When the nearest metal to an H on metal at an O vacancy holding one H (charge +1) in amorphous gallium zinc oxide with an atomic Ga:Zn ratio of 1:1 is calculated with HSE06 ΔSCF on r2SCAN geometries (remark: not checked against measurements; a learned potential made the glass; without the cell's charged background, about 0.2 eV higher per unit of positive charge), the core-level Ga 2p binding-energy shift (relative to its element's mean in the defect-free film, mean over 14 sites where that is Ga) is 0.25 eV, the core-level Ga 2p binding-energy shift (relative to its element's mean in the defect-free film, lowest of 14 sites where that is Ga) is -0.22 eV and the core-level Ga 2p binding-energy shift (relative to its element's mean in the defect-free film, highest of 14 sites where that is Ga) is 0.58 eV.
When the elementary step AlI3* → AlI2* + I* over Al/Sc-terminated Al3Sc(111) with 16.4 Al adatoms per nm² (lateral cell area: 1.16 nm²) is calculated with harmonic transition-state theory on rev-vdW-DF2 (remark: this method missed its lab check on clean surfaces' barriers; the surface itself rearranges; the layer rearranges into a lower form than its reference; an adsorbed state may be short-lived; counts from the reactant's rearranged layer; may be too fast, as any rise to the separated fragments isn't counted), the log10 of the forward rate constant in s⁻¹ (200 °C) is 12.0, the log10 of the forward rate constant in s⁻¹ (300 °C) is 12.0 and the log10 of the forward rate constant in s⁻¹ (400 °C) is 12.1.
We ran r2SCAN+rVV10 on rev-vdW-DF2 geometries on an ordered monolayer of the thiol C7H8S (R-SH → RS* + ½ H2, R = benzyl) on bare TiN(100) (remark: not checked against measurements; a small difference, which magnifies errors) and found that its reaction energy per added molecule (on going from 3.20 to 3.74 per nm², negative if favourable) is -1.7 eV and its reaction energy per added molecule (on going from 3.74 to 4.48 per nm², negative if favourable) is -1.4 eV.
We ran HSE06-D3(BJ)//r2SCAN+rVV10 on the reaction Hf(C2H5)* + F* + C2H6(g) → Hf(C2H5)2* + HF(g) at a top Hf atom (originally bonded to 6 F) on HfF4 (-111) (A = 1.78 nm² per surface cell) (remark: not checked against measurements) and found that its reaction energy of the ligand's uptake is 2.32 eV.
We ran LAK on r2SCAN geometries on an O atom (bonded to 2 In and 2 Ga; 3.96 Å from the defect) at interstitial H (charge +1; as a hydroxyl; nearest metals Ga at 2.4 Å, Zn at 2.6 Å, Ga at 2.7 Å, Ga at 3.3 Å and In at 3.4 Å) in amorphous In-Ga-Zn oxide (In:Ga:Zn = 1:2:1) (remark: such values missed their lab check; a learned potential made the glass) and found that its quadrupole coupling C_Q of ¹⁷O is 2.72 MHz.
When As on Hf's site in monoclinic HfO2 [P21/c] (charge +1, no free-carrier scattering, 1e20 defects/cm³, averaged over directions) is calculated with HSE06 (partly with r2SCAN force constants) + T-matrix and Boltzmann transport (remark: the same calculation in r2SCAN missed its lab check on dopants that give free carriers; the host's anharmonic force constants fit less well than usual), the lattice thermal conductivity at 300 K (with only the defect's mass change) is 12.5 W/(m K).
We ran PBE0-D3(BJ)//ωB97X-D3(BJ) on an intermediate of the gas-phase ligand exchange MnCp2 + Al(CH3)3 → Mn(CH3)Cp + Al(CH3)2Cp (sextet, with both the old and the new bonds) (remark: not checked against measurements; a ground state's spin is unsure) and found that its enthalpy at 298 K relative to the separated reactants is -51.2 kJ/mol.
We ran r2SCAN on r2SCAN+rVV10 geometries on a surface N atom (bonded to 4 Ta, and to Sn of the adsorbate; 0.3 Å above the adsorbate-free surface's top heavy atom) beside intact adsorbed Sn(NMe2)4 on distorted cubic TaN(100) without adsorbates (adsorption density 0.65 nm⁻²) (remark: the thin slab distorts; the surface is metastable, as it has a lower form; at best metastable, as a reacted form is lower) and found that its Bader charge of N (ground state) is -1.58 e and its Bader charge of N (with the core hole, counting its charge) is -1.37 e.
We ran optB88-vdW//rev-vdW-DF2 on the reaction Ni(tmeda)Cl2* → Ni(tmeda)Cl* + Cl* on Ni/Si-terminated NiSi(111) precovered with 5.2 Cl per nm² (1.54 nm² cell, tmeda: tetramethylethylenediamine) (remark: the same calculation in rev-vdW-DF2 missed its lab check on clean surfaces' barriers; the layer rearranges into a higher form than its reference, and a lower one may exist; the search may have missed a lower arrangement of the layer; any barrier to entering the layer is left out) and found that its energy of the transition state relative to the gas-phase reactant is -1.37 eV.
We ran r2SCAN-D4//ωB97X-D3(BJ) on the gas-phase dissociative ionization e⁻ + NbF5(SMe2) → NbF4(SMe2)⁺ + F + 2 e⁻ (remark: not checked against measurements) and found that its thermochemical threshold energy at 0 K is 12.37 eV.
When solid C12H24B2O4 (SMILES CC1(C)OB(B2OC(C)(C)C(C)(C)O2)OC1(C)C) (molecular crystal, P21/c, Z = 2 (primitive cell), ordered model of the disordered structure) is calculated with rev-vdW-DF2, the mean B-O bond length is 1.377 Å, the mean B-B bond length is 1.702 Å, the shortest intermolecular O-H contact is 2.44 Å, the shortest intermolecular B-H contact is 2.94 Å and the shortest intermolecular H-H contact is 2.27 Å.
When O on C's site next to Sc on Si's site in 4H-SiC [P63mc] (4H polytype, charge 0, spin 1/2, on the hexagonal site of C and the quasi-cubic site of Si, about C1 symmetry, nucleus: Si with 4 C at 1.87 to 1.89 Å, 2.92 Å from the atom with the most spin) is calculated with PBEsol on HSE06 geometries, the net spin on the atom (in its Voronoi cell) is 0.030 electrons.